DFT results

RPBE//rev-vdW-DF2 gives the reaction Mo((CH3)3CN)(N(CH3)2)2* → Mo(N(CH3)2)2* + (CH3)3CN* on Mo(321) a barrier height from the adsorbed reactant to the transition state of 0.27 eV.

r2SCAN+rVV10//rev-vdW-DF2 gives the loss of one O atom from adsorbed COOH to the Ir(111) surface, leaving COH* and O* (remark: the same calculation in rev-vdW-DF2 missed its lab check) a barrier height from the adsorbed reactant to the transition state of 1.87 eV.

RPBE//rev-vdW-DF2 predicts that SiClF* dissociation to SiCl* and F* on C54-phase TiSi$_{2}$(131) with mixed Si/Ti termination (indexed with a < b < c) has a barrier height from the adsorbed reactant to the transition state of 0.16 eV.

rev-vdW-DF2 predicts that the reaction RuCp2* → Ru(Cp)* + (Cp)* on Ru(0001) precovered with 1.9 (Cp) per nm² (1.59 nm² cell) (remark: this method missed its lab check on clean surfaces' barriers; DFT didn't follow the whole path) has a barrier height from the adsorbed reactant to the transition state of 1.36 eV and an E$_{a}$,app (from the gas-phase reactant) of 0.73 eV.

optB88-vdW//rev-vdW-DF2 predicts that the loss of one H atom from adsorbed CH$_{3}$NCH to the Rh(111) surface, leaving CH$_{3}$NC* and H* (remark: the same calculation in rev-vdW-DF2 missed its lab check) has a barrier height from the adsorbed reactant to the transition state of 0.82 eV.

optB88-vdW//rev-vdW-DF2 predicts that the loss of one H atom from adsorbed CH$_{3}$CH$_{2}$OH to the Cu(111) surface, leaving CH$_{3}$CH$_{2}$O* and H* (remark: the same calculation in rev-vdW-DF2 missed its lab check) has a barrier height from the adsorbed reactant to the transition state of 1.16 eV and an E$_{a}$,app (from the gas-phase reactant) of 0.61 eV.

r2SCAN+rVV10//rev-vdW-DF2 gives the elementary step SiClF$_{2}$* → SiF$_{2}$* + Cl* on the Si-terminated (011) surface of PtSi (axes b < a < c) (remark: the same calculation in rev-vdW-DF2 missed its lab check) a barrier height from the adsorbed reactant to the transition state of 0.43 eV.

optB88-vdW//rev-vdW-DF2 predicts that AlH(CH$_{3}$)$_{2}$F_ads → Al(CH$_{3}$)$_{2}$F_ads + H_ads on aluminum-terminated Al$_{3}$Ti(110) (remark: the same calculation in rev-vdW-DF2 missed its lab check) has a barrier height from the adsorbed reactant to the transition state of 0.24 eV.

optB88-vdW//rev-vdW-DF2 gives the reaction SiH3SiHSiH3* → SiH3SiH* + SiH3* on Si-terminated TaSi2(10-12) (remark: the same calculation in rev-vdW-DF2 missed its lab check; an adsorbate has partly split; the saddle has no imaginary mode on a rigid slab; the saddle is mainly another motion than the bond's breaking; further bonds break past the saddle) a barrier height from the adsorbed reactant to the transition state of 0.40 eV.

RPBE//rev-vdW-DF2 predicts that the surface reaction P2_ads → 2 P_ads at the Al/Co-terminated (110) surface of CoAl (remark: the saddle has no imaginary mode on a rigid slab) has a barrier height from the adsorbed reactant to the transition state of 0.25 eV.

r2SCAN+rVV10//rev-vdW-DF2 gives SiCH₂CHCH₂(ads) → CH₂CHCH₂(ads) + Si(ads) on Si-terminated NiSi₂(111) (remark: the same calculation in rev-vdW-DF2 missed its lab check) a barrier height from the adsorbed reactant to the transition state of 0.94 eV.

RPBE//rev-vdW-DF2 gives CH$_{2}$CHC(ads) → CHCHC(ads) + H(ads) on ε-TaN(10$\bar{1}$1) (N termination) a barrier height from the adsorbed reactant to the transition state of 1.07 eV.

optB88-vdW//rev-vdW-DF2 predicts that SiCl$_{2}$* dissociation to SiCl* and Cl* on NiSi(010) with mixed Ni/Si termination (indexed with b < a < c) (remark: the same calculation in rev-vdW-DF2 missed its lab check; the surface itself rearranges) has a barrier height from the adsorbed reactant to the transition state of 0.41 eV and an E$_{a}$,app (from the gas-phase reactant) of -2.20 eV.

rev-vdW-DF2 gives the fragmentation of adsorbed Nb(CH$_{3}$)$_{2}$Cl$_{2}$ into Nb(CH$_{3}$)Cl$_{2}$ and CH$_{3}$ adspecies on Si-terminated NbSi$_{2}$(10$\bar{1}$2) (remark: this method missed its lab check; the surface itself rearranges; only an estimate, as no saddle converged) a barrier height from the adsorbed reactant to the transition state of 0.02 eV.

RPBE//rev-vdW-DF2 predicts that the reaction Ir(CH2CHCH2)2* → Ir(CH2CHCH2)(CH2CHCH)* + H* on Al/Ir-terminated IrAl(110) (remark: a bond is so stretched that an adsorbate may be little more than its pieces) has a barrier height from the adsorbed reactant to the transition state of 0.12 eV.

RPBE//rev-vdW-DF2 gives the reaction MoO* → Mo* + O* on Si-terminated Mo3Si(110) (remark: the saddle has no imaginary mode on a rigid slab) a barrier height from the adsorbed reactant to the transition state of 1.00 eV.